Computed values

## glassy Nb<sub>2</sub>O<sub>5</sub>, reaction Nb-O + NH3 → Nb-NH2 + H-O of one molecule with one Nb-O bond, at one 2 Å bond picked as typical, with the attacked Nb bonded to 6 O, and the leaving O to 2 Nb at an angle of 148° to the bond, with the molecule beside it, before it reacts
r2SCAN+rVV10 results
remark: a learned potential made the glass; other bonds change too
Bader charge of the attacked Nb: 2.88 e
Bader charge of the leaving O: -1.09 e
Bader charge of the molecule's N: -1.31 e
Bader charge of the transferred H: 0.47 e

## zinc-blende Si<sub>0.5</sub>Ge<sub>0.5</sub>, substitutional nickel impurity at the silicon site (NiSi), an ordered alloy, charge -2, spin 1, about C3v symmetry, nucleus: Ni with 4 Ge at 2.33 Å, part of the defect and with the most spin
PBEsol on HSE06 geometries results
remark: transition-metal guests' couplings missed their lab check; not a gapped ground state in this method; much of the isotropic part may be the PAW potential's error; the orbital term is left out, and may be large
isotropic ⁶¹Ni hyperfine coupling a: 7.36 MHz

## non-crystalline In-Ga oxide of metal composition In:Ga = 1:5, O atom (bonded to 2 In and 1 Ga at 1.87 to 2.13 Å), defect-free, quenched sample 6
DFT (r2SCAN) results
remark: such values missed their lab check; a learned potential made the glass
quadrupole coupling C_Q of ¹⁷O: 4.80 MHz
field-gradient asymmetry η: 0.78

## surface step TiI4* + SiI3* → TiI3* + SiI4* at the Si-terminated (210) surface of TiSi (axes b < c < a)
optB88-vdW//rev-vdW-DF2 results
remark: the same calculation in rev-vdW-DF2 missed its lab check; an adsorbate has partly split; further bonds break past the saddle
activation barrier from the separately adsorbed reactants: 0.51 eV

## AlSc (Pm-3m), osmium diffusing by the vacancy mechanism, starting from Os on Sc's site and a vacancy of Sc, whose lowest pair has Os moved to Al's site
DFT (r2SCAN) results
remark: not checked against measurements; the host rearranges differently round the pair and the lone vacancy
solute-vacancy binding energy (positive if they attract): 0.70 eV

## Ti(OiPr)4 adsorbed on bare Pd(111), coverage 0.61 per nm², intact
r2SCAN+rVV10 results
remark: this method missed its lab check
adsorption energy (negative if bound): -2.52 eV

## ordered Hf<sub>0.5</sub>Zr<sub>0.5</sub>O<sub>2</sub> (Pc), gallium–silicon defect pair (GaHf–SiHf), polar orthorhombic phase, Hf and Zr in alternate (001) planes, charge 0, spin 1/2, about C1 symmetry, nucleus: Zr with 7 O at 2.04 to 2.33 Å, 3.45 Å from the atom with the most spin
r2SCAN on HSE06 geometries results
remark: a lower, rearranged state exists; the sign means little, as η is near 1
quadrupole coupling eQVzz/h of ⁹¹Zr: -30.5 MHz

## wurtzite aluminum nitride (P6<sub>3</sub>mc), lithium–oxygen defect pair (LiAl–ON), charge -1
DFT (r2SCAN) results
remark: such values missed their lab check
initial-state N 1s binding-energy shift from the perfect crystal (mean over 2 atoms 2.5 Å from the defect's centre, the lower in value of 2 sorts there): -1.60 eV
initial-state N 1s binding-energy shift from the perfect crystal (one atom 2.5 Å from the defect's centre, the higher in value of 2 sorts there): -1.47 eV
initial-state N 1s binding-energy shift from the perfect crystal (mean over 2 atoms 3.6 Å from the defect's centre): -0.21 eV
initial-state N 1s binding-energy shift from the perfect crystal (mean over 2 atoms 3.9 Å from the defect's centre): -0.26 eV